{"compound": "δ-S₃Y₂", "space_group": "P2₁/m", "method": "r2SCAN+rVV10", "formation energy from the elements [eV/atom]": -2.4, "measured": "formation enthalpy = -1180 kJ/mol (298 K)"}
{"compound": "Na₂O₁₂Se₄Zn₃", "space_group": "C2/c", "method": "GGA-PBEsol", "formation energy from the elements [eV/atom]": -1.2}
{"compound": "cubic BH₄Rb", "space_group": "F4̄3m", "method": "MS2", "formation energy from the elements [eV/atom]": -0.5, "measured": "BH4Rb (Fm-3m): formation enthalpy = -246 kJ/mol, or -0.425 eV/atom (298 K)"}
{"compound": "Cl₂Yb", "space_group": "Pbca", "method": "rev-vdW-DF2", "formation energy from the elements [eV/atom]": -2.4, "measured": "formation enthalpy = -800 kJ/mol, or -2.764 eV/atom (298 K)"}